Compound; Space group; System; measured; Method; Remark; γ_surf [J m⁻²]
rock-salt ScP(110); -; t_film = 7.4 Å; -; PBEsol; -; 1.70
LiZnSb(11-20); P63mc; t_film = 8.7 Å; -; PBEsol; doubtful: it includes the strain energy of another functional's geometry; 0.57
Cd3Zn2S2Se3(010); Cm; t_film = 8.3 Å; -; PET-OMAD-S (machine-learned potential); -; 0.37
TiNiGe2; Pmn21; (100) surface, 5.8 Å film; -; PBEsol; -; 1.32
TaNbBi2(010); Imm2; t_film = 3.9 Å; -; PET-OMat-S (machine-learned potential); -; 0.72
Sc2GaAlN4; P4/mmm; (110) surface, 4.3 Å film; -; PBEsol; -; 1.13
ThCr2Si2-type LaPd2As2(100); -; t_film = 8.7 Å; -; r2SCAN; doubtful: it includes the strain energy of another functional's geometry; 1.14
InGaBi2(001); P-4m2; t_film = 4.7 Å; -; PBE+D4; doubtful: it includes the strain energy of another functional's geometry; 0.44
β-LiAsSe2(010); -; t_film = 5.4 Å; -; r²SCAN+D3(BJ); doubtful: it includes the strain energy of another functional's geometry; 0.25
Y3Si2I(11-20); P-3m1; t_film = 4.1 Å; -; PBEsol; -; 1.09
Co3Fe(111); Pm-3m; t_film = 6.0 Å; -; LDA (VWN); doubtful: it includes the strain energy of another functional's geometry; 2.76
MgSnSSe; R3m; (11-20) surface, 3.9 Å film; -; MACE-MPA-0 (machine-learned potential); -; 0.16
zinc-blende ZnSe; F-43m; (110) surface, 12.0 Å film; surface energy = 0.6 J/m² ((110) face, fracture energy, fracture experiments); PBEsol; -; 0.41
Al2PSb(11-20); P3m1; t_film = 4.1 Å; -; MACE-MPA-0 (machine-learned potential); -; 0.45
monoclinic ZrO2(010); -; t_film = 10.5 Å; ZrO2 (monoclinic, P21/c): mean surface energy = 2.9 J/m² (surface enthalpy, hydrated surface, averaged over facets, calorimetry on nanoparticles); PBE; -; 2.20
Mg3STe2; P-3m1; (11-20) surface, 10.0 Å film; -; revPBE+D3(BJ); doubtful: it includes the strain energy of another functional's geometry; 0.96
MgZn2O3(010); Cmc21; t_film = 17.0 Å; -; r2SCAN; -; 1.13
Pt2Ni3; C2/m; (001) surface, 8.4 Å film; -; vdW-DF-cx; doubtful: it includes the strain energy of another functional's geometry; 2.95
PdAu2; I4/mmm; (001) surface, 18.1 Å film; -; PBE; -; 0.99
MnPdGe; P-62m; (10-10) surface, 16.0 Å film; -; r2SCAN; doubtful: it includes the strain energy of another functional's geometry; 1.28
w-InN(10-10); -; t_film = 9.3 Å; -; rSCAN; doubtful: it includes the strain energy of another functional's geometry; 1.37
tetragonal γ-LiAlO2(001); -; t_film = 6.3 Å; -; PW91; doubtful: it includes the strain energy of another functional's geometry; 1.70
TlBS3(010); P21/c; t_film = 5.9 Å; -; r2SCAN; -; 0.09
InSc2N3(001); Immm; t_film = 9.6 Å; -; LDA; -; 2.95
Fe2As(100); P4/nmm; t_film = 8.9 Å; -; WC; doubtful: it includes the strain energy of another functional's geometry; 2.08
PtNiGeSi(010); Pmc21; t_film = 11.9 Å; -; PBEsol; doubtful: it includes the strain energy of another functional's geometry; 2.13
AuCd(11-20); P-6m2; t_film = 9.1 Å; -; PBEsol; -; 0.82
TiSnSe4(110); Imma; t_film = 10.6 Å; -; PBE; -; 0.17
VRuO4; P21/c; (010) surface, 7.1 Å film; -; SevenNet-0 (machine-learned potential); -; 1.03
zinc-blende ZnTe(110); -; t_film = 10.9 Å; surface energy = 0.56 J/m² ((110) face, fracture energy, fracture experiments); bond-order (force field); -; 0.74
TcO2; P21/c; (010) surface, 7.1 Å film; -; r2SCAN; doubtful: it includes the strain energy of another functional's geometry; 1.87
Ga2Al3P3As2(11-20); R3m; t_film = 7.9 Å; -; PET-MAD-S 1.6 (machine-learned potential); -; 0.86